DFT results

Within LDA, the (100) facet of Al$_2$Ga$_4$AsSb$_5$ (space group C2) (6.4 Å thick layer) is found to have a calculated minimum direct band gap of 0.163 eV.

The (110) facet of AlNiS$_2$ (space group I$\bar{4}$2d) (5.5 Å thick layer) was studied in HSE (remark: doubtful: it includes the strain energy of another functional's geometry), where its specific surface energy equals 0.37 J/m^2.

CuScSSe (space group C2/m) was studied in LDA, where its orientationally averaged effective hole mass (harmonic average) equals 0.339 m₀.

A Pb dopant on a Ca site in scheelite-type calcium tungsten oxide (x_Pb = 25%) was studied in MN15-L, where its calculated largest energy gap near the Fermi level equals 4.390 eV and its calculated E$_{gap}$ (HOMO-LUMO) equals 4.390 eV.

Co$_2$VMg (space group P4/mmm) was studied in r²SCAN, where its density of states N(E) averaged over approximately E$_F$ ± 0.4 eV equals 0.529 states/eV per atom, its degree of spin polarisation around E$_F$ equals 30.23 % and its largest local magnetic moment (spin contribution) equals 1.082 Bohr magnetons.

AlNiRu$_2$TiSi (space group I4mm) was studied in PET-OMat-S (machine-learned potential), where its V/N equals 13.2 Å³ per atom.

Within r²SCAN, Au$_2$TlKTe$_2$ (space group P$\bar{3}$m1) is found to have a density of states N(E) averaged over approximately E$_F$ ± 0.4 eV of 0.054 states/eV per atom.

Within HSE, a Cu dopant on a Nb site in niobium(II) sulfide (space group P3m1) (sublattice concentration 1/18) is found to have a substitution energy E$_{sub}$ of 1.19 eV.

The (001) surface of Fe3Co2Ni7 (space group C2) (12.1 Å film) was studied in BEEF-vdW, where its calculated electronic band gap equals 0.00 eV.

Within HSE, a Bi dopant on a Mn site in SnCr$_2$MnO$_6$ (space group R3) (sublattice concentration 1/4) is found to have a calculated largest energy gap near the Fermi level of 2.966 eV, a calculated E$_{gap}$ (HOMO-LUMO) of 0.000 eV, a net spin magnetic moment per cell of 9.995 Bohr magnetons and a largest local magnetic moment (spin contribution) of 4.558 Bohr magnetons.

Within MS0, an As dopant on a Si site (next to 3 Ge and 1 Si) in Ge$_2$Si (space group P$\bar{3}$m1) (sublattice concentration 1/12) is found to have a calculated largest energy gap near the Fermi level of 0.553 eV and a calculated E$_{gap}$ (HOMO-LUMO) of 0.000 eV.

A Zn dopant on a Cu site in Bi$_3$Hf$_2$Cu (space group P$\bar{4}$m2) (sublattice concentration 1/4) was studied in r2SCAN+SOC (remark: doubtful: it includes the strain energy of another functional's geometry), where its substitution energy E$_{sub}$ equals -0.43 eV.

Zr3ZnIn2 (space group P4/mmm) was studied in r²SCAN, where its lattice parameter along the a axis equals 3.120 Å and its lattice constant c equals 12.76 Å.

InAl3Ga2Te3Se3 (space group Cm) was studied in rev-vdW-DF2, where its V/N equals 29.1 Å³ per atom.

orthorhombic platinum monosilicide was studied in MN12-L, where its density of states N(E) averaged over approximately E$_F$ ± 0.4 eV equals 0.233 states/eV per atom.

The (010) surface of Mg2GeSiN4 (space group Pmn21) (11.4 Å film) was studied in HISS, where its EA equals 1.73 eV.

The (100) facet of Ru$_2$ScKO$_6$ (space group Imm2) (11.3 Å thick layer) was studied in r²SCAN, where its calculated electronic band gap equals 0.00 eV.

The (010) facet of CuCsAs (space group C2/m) (4.1 Å thick layer) was studied in GGA-PBEsol, where its ionization potential (IP) equals 2.99 eV.

Pt$_7$ZnV (space group Imm2) was studied in HSE, where its density of states N(E) averaged over approximately E$_F$ ± 0.4 eV equals 0.496 states/eV per atom and its mixing enthalpy with respect to I4/mmm VZn$_8$ and I4/mmm VPt$_8$ equals -148.4 meV/atom.

Within HSE, the (11$\bar{2}$0) facet of InLi$_2$RbCl$_6$ (space group R$\bar{3}$) (12.7 Å thick layer) is found to have a specific surface energy of 0.16 J/m^2.

Al$_2$GaMn (space group I4/mmm) was studied in SOGGA (remark: doubtful: it includes the strain energy of another functional's geometry), where its formation energy from the elements equals -0.17 eV/atom.

Within PET-OMat-S (machine-learned potential), AgNiMg$_2$ (space group P4/mmm) is found to have a C44 of 54.38 GPa, a ν$_H$ of 0.329, a longitudinal sound velocity v$_l$ (polycrystalline) of 4.501 km/s, a transverse wave speed c$_T$ in a polycrystalline solid of 2.270 km/s and a Θ$_D$ (elastic) of 299.3 K.

Pb10Mg2Te3Se6S3 (space group I4/mmm) was studied in r²SCAN, where its orientationally averaged effective hole mass (harmonic average) equals 0.126 m₀.

dhcp iron(I) hydride was studied in r²SCAN, where its V/N equals 6.8 Å³ per atom.